## Ca$_{5}$RhSm$_{2}$ (C2/m)
PBEsol results
G-modulus: 11 GPa
Young's modulus: 29 GPa

## KMoO$_{6}$V (Cm)
r²SCAN+rVV10 results
bulk elastic modulus: 66 GPa

## BeS$_{2}$ (P-42$_{1}$m)
HSE06 results
atomic volume: 20.7 Å³ per atom

## Hf$_{7}$O$_{16}$Ti (F-43m)
PBEsol results
G-modulus: 59 GPa
Young's modulus: 162 GPa

## boric oxide-II, temperature: 300, mass of: B, mass: 27.0
Boltzmann equation in the hybrid HSE06, with B's mass set to 27 results
direction-averaged lattice thermal conductivity κ$_{lat}$ at 300 K from the HSE06 phonon BTE with one element's atomic mass altered: 88.83 W/m-K
κ$_{L}$ along the highest-κ$_{L}$ direction with one element's mass modified (BTE, HSE06, 300 K): 96.73 W/m-K
phonon thermal conductivity κ$_{ph}$ in the lowest-κ direction at 300 K, from the Boltzmann equation with the HSE06 hybrid functional and a modified mass for one element: 80.35 W/m-K
lattice thermal conductivity anisotropy ratio κ$_{max}$/κ$_{min}$ at 300 K (BTE, HSE06, one element's mass changed): 1.20
average isotopically pure lattice thermal conductivity at 300 K (BTE, HSE06, atomic mass of one element changed): 93.42 W/m-K
mean relative phonon linewidth at 300 K (BTE, HSE06, one element's mass changed): 0.56 %

## F$_{5}$FeGa (C2/m)
derived from displacements and Berry phases for the dielectric response (r²SCAN+U) results
lowest IR-active phonon frequency: 103 cm-1

## CaY5P2S4 (P-3m1)
r2SCAN results
calculated energy band gap: 0.00 eV

## Hg$_{3}$Mg$_{5}$Se$_{16}$ (R-3)
r²SCAN+rVV10 results
crystallographic density D$_{x}$: 5.88 g/cm³
cohesive energy per atom: 2.92 eV atom⁻¹

## Sr7Ru3O13 (Pbam), (001) surface
r2SCAN results
surface formation energy: 0.72 J m-2

## Au$_{3}$Ge$_{3}$Li$_{10}$Te$_{2}$ (R3m)
r2SCAN results
crystallographic density D$_{x}$: 5.97 g/cm³
energy relative to competing phases: 58 meV/atom
cohesive energy per atom: 3.02 eV atom⁻¹
DOS at the Fermi level: 0.21 per eV per atom

## LuOSe (C2/m)
r2SCAN results
crystallographic density D$_{x}$: 8.39 g/cm³
energy relative to competing phases: 194 meV/atom
cohesive energy per atom: 5.83 eV atom⁻¹

## Ba$_{2}$FeS$_{5}$Sb (Pnma)
r²SCAN+rVV10, with PBEsol+U's ε∞ results
highest zone-centre vibrational frequency including the LO shift: 402 cm-1
refractive index for light polarised along the slowest principal axis: 2.72

## BeRb$_{2}$SnTe$_{4}$ (Fddd)
r²SCAN+rVV10 results
atomic volume: 38.4 Å³ per atom

## As$_{8}$Ba$_{3}$CaCe$_{3}$Th (R-3m), temperature: 600, bands: hse06, carriers: holes, doping: 19
r²SCAN's bands fitted to HSE06's (with spin-orbit coupling) results
SOC-included HSE06 gap of the input bands: 0.81 eV

## F$_{3}$Li$_{7}$O$_{6}$V$_{2}$ (C2/m)
r²SCAN+U results
r2SCAN+U full-QHA orientation-averaged linear expansion coefficient α$_{L}$(300 K): 26.7 ppm/K
percentage of the positive CTE contribution offset by negative-Grüneisen modes at 300 K (r2SCAN+U): 0.00 %

## LiMgB3C3 (P6322)
HSE06 results
calculated energy band gap: 1.69 eV

## Zn3Al5SiSb3Te4 (Pm), wavelength: 248
HSE06 with independent particles, at long wavelengths results
independent-particle refractive index n(λ → ∞) from the HSE06 band structure: 2.90
zero-frequency IPA birefringence from the HSE06 band structure: 0.015

## O$_{2}$SnV (R-3m)
r2SCAN results
atomic volume: 13.5 Å³ per atom

## CdGeP$_{2}$ (cadmium germanium diphosphide) (Pna2$_{1}$)
r2SCAN results
formation enthalpy: -0.17 eV atom⁻¹
measured: CdGeP2 (I-42d): formation enthalpy -97.2 kJ/mol

## normal spinel magnesium orthostannate
HSE06 results
formation enthalpy: -2.30 eV atom⁻¹

## TiAuGa (F-43m), temperature: 300, bands: hse06, carriers: holes, doping: 19
perturbation theory (r²SCAN) results
high-frequency dielectric constant used as input to AMSET: 22.3

## Cu$_{6}$LuO$_{22}$Ta$_{7}$ (C2), temperature: 300
HSE06 results
Tr(κ$_{L}$)/3 of the isotope-pure crystal at 300 K from the phonon Boltzmann equation with HSE06: 1.65 W/m-K
fraction of the scattering of heat-carrying phonons arising from four-phonon (4ph) processes in an HSE06 Boltzmann transport calculation at 300 K: 12.0 %
phonon MFP at 50% of cumulative κ$_{L}$ at 300 K from the HSE06 Boltzmann transport equation: 18.5 nm

## HfO$_{4}$Sn$_{2}$ (P4$_{2}$/mbc), temperature: 900, bands: hse06, carriers: holes, doping: 19
AMSET without the carriers' screening of phonons (r²SCAN's bands fitted to HSE06's, with spin-orbit coupling) results
AMSET thermopower at 900 K for 10¹⁹ cm⁻³ hole doping: 557 uV/K
p-type PF_max (AMSET, 900 K): 4.1 μW/(cm K²)
doping-optimised p-type AMSET power factor along the most favourable axis at 900 K: 5.2 μW/(cm K²)
AMSET peak σS² along the most favorable axis divided by σS² along the least favorable axis at equal p-type doping and 900 K: 1.5
p-type zT_max at 900 K for an assumed κ$_{lat}$: 0.32

## CuO$_{4}$Tc (P3$_{1}$21)
r²SCAN+U results
bulk elastic modulus: 8 GPa